Crystal; Symmetry; System; Method; Result
WC-type tungsten mononitride; -; at 8 GPa; GGA-PBEsol; "N(E) within ~0.2 eV of EF 0.495 states/eV per atom; average Fermi velocity 7.294 10⁵ m/s"
TiMoRu2; P4/mmm; -; AM05; "N(E) within ~0.2 eV of EF 0.777 states/eV per atom; average Fermi velocity 4.219 10⁵ m/s"
CsCl-type ruthenium aluminide; -; -; revPBE; "N(E) within ~0.2 eV of EF 0.792 states/eV per atom; average Fermi velocity 5.561 10⁵ m/s"
ordered NbS0.5Se1.5; P3m1; -; r²SCAN; N(E) within ~0.2 eV of EF 0.844 states/eV per atom
PtInAl; F-43m; +3.6% biaxial strain in the (001) plane, other dimensions held; GGA-PBEsol; "N(E) within ~0.2 eV of EF 0.404 states/eV per atom; average Fermi velocity 10.39 10⁵ m/s; E_strain 38.36 meV per atom; average in-plane stress (tensile positive) 8.036 GPa"
Ni3AgCu2Ge2; Pmm2; -; GGA-PBE; N(E) within ~0.2 eV of EF 0.661 states/eV per atom
ordered Hf0.5Ti0.5N; P4/mmm; -; r²SCAN; "N(E) within ~0.2 eV of EF 0.415 states/eV per atom; average Fermi velocity 7.278 10⁵ m/s"
L10 PdZn; P4/mmm; +2% uniaxial strain along [100], other dimensions held; PW91; "N(E) within ~0.2 eV of EF 0.220 states/eV per atom; average Fermi velocity 11.01 10⁵ m/s; E_strain 3.366 meV per atom; uniaxial stress (tension positive) 3.833 GPa"
AgAl3; Cmmm; on the lattice of CuAl3; r²SCAN; N(E) within ~0.2 eV of EF 0.329 states/eV per atom
ordered Zr0.5Ti0.5CoSi2; Pm; +3% biaxial strain in the (100) plane; GGA-PBE; N(E) within ~0.2 eV of EF 0.548 states/eV per atom
MnP-type nickel germanide; -; +0.8% biaxial strain in the (001) plane; GGA-PBEsol; N(E) within ~0.2 eV of EF 0.285 states/eV per atom
WC-type NbN; P-6m2; +0.5% biaxial strain in the (0001) plane; GGA-PBE; "N(E) within ~0.2 eV of EF 0.117 states/eV per atom; E_strain 1.127 meV per atom; average in-plane stress (tensile positive) 3.553 GPa"